Computed values

Task: estimate the r²SCAN with independent particles and HSE06's gap, at 589 nm result for Ca3 Cu1 Li8 N12 P3 Sr3 (P21, monoclinic) (gap: HSE06, wavelength: 589, thickness: 500).
Answer: refractive index at 589 nm, if that lies below the direct gap 2.20 and birefringence at 589 nm, if that lies below the direct gap 0.099

Q: What does r²SCAN with independent particles and HSE06's gap, at 589 nm give for Ca6 F16 Gd1 Na1 (P-6m2, hexagonal) (gap: HSE06, wavelength: 589, thickness: 500)?
A: The refractive index at 589 nm, if that lies below the direct gap is 1.51 and the birefringence at 589 nm, if that lies below the direct gap is 0.038.

Task: estimate the r²SCAN with independent particles and HSE06's gap, at 589 nm result for Hg2Ta2O7 pyrochlore (gap: HSE06, wavelength: 589, thickness: 500).
Answer: refractive index at 589 nm, if that lies below the direct gap 2.44 and birefringence at 589 nm, if that lies below the direct gap 0.000

Task: estimate the r²SCAN+U with independent particles and HSE06's gap, at 589 nm result for Fe2 Mg1 O3 (C2/c, monoclinic) (gap: HSE06, wavelength: 589, thickness: 500).
Answer: refractive index at 589 nm, if that lies below the direct gap 2.10 and birefringence at 589 nm, if that lies below the direct gap 0.047